Simulation summary

harmonic transition-state theory on r2SCAN+rVV10//rev-vdW-DF2 predicts that the reaction Ir(MeCp)(chd)* → Ir(cyclo[C(CH2)CHCHCHCH])(chd)* + H* on Ir(211) (chd: 1,3-cyclohexadiene) (remark: the same calculation in rev-vdW-DF2 missed its lab check on barriers; an adsorbate's ring lies on the surface, and has nearly left its metal) has a log10 of the forward rate constant in s⁻¹ (200 °C) of -0.6, a log10 of the forward rate constant in s⁻¹ (300 °C) of 1.8 and a log10 of the forward rate constant in s⁻¹ (400 °C) of 3.5.
rev-vdW-DF2 gives dissociation of adsorbed H2 into 2 adsorbed H on Ru(10-15) precovered with 2.4 N,N'-dimethylacetamidinate per nm² (1.69 nm² cell, Me-amd: N,N'-dimethylacetamidinate) (remark: not checked against measurements; an adsorbed state may be short-lived; it may split as it lands) a reaction energy (each species adsorbed separately) of -0.74 eV.